First-principles data

Q: What does r2SCAN with a full core hole give for an O atom (neighbours Zn at 1.98 Å (which has 4 O), In at 2.09 Å (5 O), In at 2.16 Å (5 O), In at 2.16 Å (5 O)) in InGaZnO4 (amorphous) (sample 1, generated by quenching, no defect introduced, smeared by 1 eV, energy axis anchored to the peak position measured for ZnO) (remark: not checked against measurements; a learned potential made the glass)?
A: The σ_peak (O K-edge absorption, 1st of 5 peaks) is 0.98 Mb, the absolute height of the 2nd of 5 peaks in the oxygen K-edge absorption spectrum is 0.90 Mb, the O K-edge XAS peak height (absolute cross section, 3rd of 5 peaks) is 0.70 Mb, the photoabsorption cross-section σ at O K-edge peak 4 of 5 is 0.55 Mb and the photoabsorption cross-section σ at O K-edge peak 5 of 5 is 0.41 Mb.